With harmonic transition-state theory on rev-vdW-DF2, we obtain for the reaction Ru(dmpd)2* + H* → Ru(dmpd)* + Hdmpd* on Ru(10-15) (Hdmpd: 2,4-dimethyl-1,3-pentadiene, dmpd: 2,4-dimethylpentadienyl) (remark: this method missed its lab check on barriers; only an estimate, as no saddle converged) a log10 of the site-normalized forward rate constant in s⁻¹ at unit coverages, 200 °C of -4.0, a log10 of the site-normalized forward rate constant in s⁻¹ at unit coverages, 300 °C of -0.9, a log10 of the site-normalized forward rate constant in s⁻¹ at unit coverages, 400 °C of 1.3 and a base-10 logarithm of the per-site reverse rate constant in s⁻¹ at 300 °C and unit coverages of -14.3.
Calculations on cyclo[CH(CH2CH3)CH2CH2CH2CH2CH2]* → cyclo[C(CH2CH3)CH2CH2CH2CH2CH2]* + H* on Mo(111) with harmonic transition-state theory on RPBE//rev-vdW-DF2 (remark: the reactant is unbound in this method, so this means little) yield a log10 k_f(200 °C) in s⁻¹ of 3.7, a log10 k_f(300 °C) in s⁻¹ of 5.2 and a log10 k_f(400 °C) in s⁻¹ of 6.3.